Relaxed structures from a DFT study of these cases:
- solid Hf(C15H39N4Si3)(NHtBu) (C15H39N4Si3 has SMILES C[Si](C)(C)[N-]CCN(CC[N-][Si](C)(C)C)CC[N-][Si](C)(C)C); molecular crystal, hypothetical packing copied from the Zr analogue, an ordered model of a disordered crystal
- gaseous Hf(C15H39N4Si3)(NHtBu) (C15H39N4Si3 has SMILES C[Si](C)(C)[N-]CCN(CC[N-][Si](C)(C)C)CC[N-][Si](C)(C)C); hypothetical packing copied from the Zr analogue, an ordered model of a disordered crystal

They can include metastable forms, forms that only their symmetry keeps from distorting, and reference structures, such as a clean host or a free molecule. Many lattices were held, and may come from another functional.

The crystal (HfSi3C19H49N5), relaxed in rev-vdW-DF2 with the lattice free:
{"group": "Cc", "cell": {"a": 11.794, "b": 20.396, "c": 11.607, "beta": 90.26}, "sites": [["C", "4a", 0.0087, 0.3375, 0.6497], ["C", "4a", 0.0641, 0.112, 0.2216], ["C", "4a", 0.1066, 0.3582, 0.0923], ["C", "4a", 0.1113, 0.3627, 0.719], ["C", "4a", 0.1335, 0.0958, 0.7342], ["C", "4a", 0.1547, 0.4835, 0.4316], ["C", "4a", 0.1663, 0.1852, 0.4229], ["C", "4a", 0.1937, 0.334, 0.1801], ["C", "4a", 0.2033, 0.0292, 0.9557], ["C", "4a", 0.2084, 0.182, 0.9332], ["C", "4a", 0.3173, 0.4729, 0.2304], ["C", "4a", 0.3598, 0.393, 0.45], ["C", "4a", 0.3959, 0.2602, 0.6944], ["C", "4a", 0.4008, 0.0616, 0.7093], ["C", "4a", 0.4066, 0.1089, 0.6071], ["C", "4a", 0.4138, 0.1115, 0.1548], ["C", "4a", 0.4308, 0.3777, 0.9467], ["C", "4a", 0.458, 0.2263, 0.5958], ["C", "4a", 0.4672, 0.2271, 0.2039], ["H", "4a", 0.0347, 0.2355, 0.7024], ["H", "4a", 0.0355, 0.2456, 0.0775], ["H", "4a", 0.0462, 0.0969, 0.7679], ["H", "4a", 0.0881, 0.4946, 0.8766], ["H", "4a", 0.0888, 0.3709, 0.8101], ["H", "4a", 0.097, 0.0651, 0.2556], ["H", "4a", 0.1118, 0.4121, 0.0885], ["H", "4a", 0.1125, 0.0272, 0.9781], ["H", "4a", 0.113, 0.4596, 0.5053], ["H", "4a", 0.1177, 0.3026, 0.5293], ["H", "4a", 0.1225, 0.339, 0.0043], ["H", "4a", 0.1298, 0.1785, 0.9838], ["H", "4a", 0.131, 0.1337, 0.1674], ["H", "4a", 0.142, 0.0501, 0.684], ["H", "4a", 0.1423, 0.1372, 0.6739], ["H", "4a", 0.1428, 0.4093, 0.6833], ["H", "4a", 0.1539, 0.2021, 0.5122], ["H", "4a", 0.1812, 0.3268, 0.7169], ["H", "4a", 0.1934, 0.2796, 0.182], ["H", "4a", 0.1961, 0.2212, 0.8687], ["H", "4a", 0.208, 0.4762, 0.9649], ["H", "4a", 0.2166, 0.1396, 0.4267], ["H", "4a", 0.2173, 0.2223, 0.377], ["H", "4a", 0.2247, 0.0169, 0.4108], ["H", "4a", 0.2526, 0.0305, 0.0364], ["H", "4a", 0.2545, 0.4946, 0.171], ["H", "4a", 0.2767, 0.1983, 0.9919], ["H", "4a", 0.2794, 0.3486, 0.1518], ["H", "4a", 0.3141, 0.2348, 0.7097], ["H", "4a", 0.3197, 0.3699, 0.5255], ["H", "4a", 0.3235, 0.1328, 0.5977], ["H", "4a", 0.3359, 0.0237, 0.6922], ["H", "4a", 0.336, 0.1297, 0.1132], ["H", "4a", 0.3475, 0.3869, 0.9059], ["H", "4a", 0.3661, 0.4865, 0.7692], ["H", "4a", 0.3737, 0.3106, 0.6675], ["H", "4a", 0.3769, 0.4438, 0.1785], ["H", "4a", 0.3932, 0.0992, 0.2449], ["H", "4a", 0.394, 0.2464, 0.1553], ["H", "4a", 0.4066, 0.2246, 0.5155], ["H", "4a", 0.4136, 0.3557, 0.4082], ["H", "4a", 0.4151, 0.4328, 0.4817], ["H", "4a", 0.4163, 0.348, 0.0247], ["H", "4a", 0.4255, 0.0834, 0.5248], ["H", "4a", 0.44, 0.0663, 0.1102], ["H", "4a", 0.4414, 0.22, 0.2945], ["H", "4a", 0.4668, 0.4253, 0.9739], ["H", "4a", 0.4824, 0.035, 0.7176], ["H", "4a", 0.4913, 0.3997, 0.6656], ["Hf", "4a", 0.0056, 0.3348, 0.3548], ["N", "4a", 0.0409, 0.327, 0.5287], ["N", "4a", 0.1644, 0.3609, 0.2937], ["N", "4a", 0.3768, 0.0999, 0.8143], ["N", "4a", 0.4679, 0.2591, 0.7983], ["N", "4a", 0.4922, 0.1598, 0.6327], ["Si", "4a", 0.028, 0.1678, 0.346], ["Si", "4a", 0.2361, 0.1012, 0.8593], ["Si", "4a", 0.2467, 0.4246, 0.349]]}

A free molecule (19 C, 49 H, 1 Hf, 5 N and 3 Si atoms), relaxed in rev-vdW-DF2:
77
pbc="F F F"
H 0.435 -1.694 -1.532
H -2.508 -1.529 -2.565
H -2.668 -3.296 -2.781
H -1.203 -2.456 -3.351
H 0.266 -4.005 -2.001
H -1.189 -4.874 -1.452
H -0.026 -4.236 -0.256
H -1.905 -2.879 0.906
H -3.018 -3.647 -0.26
H -2.988 -1.878 -0.092
H 0.027 0.309 3.317
H -1.441 1.218 3.689
H -0.988 3.07 -0.138
H 0.099 3.822 -1.308
H 3.158 1.253 0.038
H 3.943 0.416 1.384
H -0.698 3.091 2.246
H 0.55 2.777 3.483
H 2.066 3.219 0.052
H 0.937 4.206 1.025
H 2.211 1.198 2.95
H 2.986 2.606 2.161
H -3.038 1.812 -0.931
H -2.666 0.083 -1.023
H -4.332 0.61 -0.71
H -2.954 3.384 1.443
H -3.274 2.719 3.066
H -4.552 2.719 1.839
H -3.865 -1.403 2.001
H -5.13 -0.153 2.126
H -3.88 -0.287 3.382
H 2.109 -0.4 -2.666
H 0.558 -0.757 -3.488
H 1.862 0.077 -4.359
H 2.987 2.659 -2.604
H 1.801 3.956 -2.887
H 2.352 2.951 -4.24
H -1.576 1.38 -3.839
H -0.491 2.144 -5.031
H -1.178 3.108 -3.703
H 1 -2.431 3.135
H 1.42 -3.955 2.313
H 0.225 -2.852 1.589
H 3.822 -1.292 3.305
H 4.953 -1.566 1.953
H 4.231 -2.946 2.801
H 2.307 -3.093 -1.006
H 3.438 -4.006 0.018
H 3.963 -2.491 -0.757
N -0.364 -1.593 -0.885
N -1.275 0.542 1.644
N 0.249 1.673 -1.189
N 2.033 -0.391 0.809
C -1.96 -2.483 -2.549
C -0.514 -4.034 -1.221
C -2.361 -2.779 -0.091
C -0.687 1.044 2.896
C 0.028 2.996 -0.574
C 2.958 0.734 0.998
C -1.287 -2.704 -1.18
C 0.043 2.355 2.591
C 1.069 3.227 0.521
C 2.342 1.718 1.987
C -3.275 0.83 -0.489
C -3.469 2.579 1.991
C -4.061 -0.363 2.297
C 1.362 -0.013 -3.38
C 2.081 2.929 -3.171
C -0.767 2.118 -3.964
C 1.171 -2.893 2.148
C 4.027 -1.928 2.428
C 3.112 -2.991 -0.264
N 1.008 2.117 1.496
Si -2.968 0.863 1.373
Si 0.7 1.674 -2.869
Si 2.558 -1.998 1.241
Hf 0.111 0.108 0.165
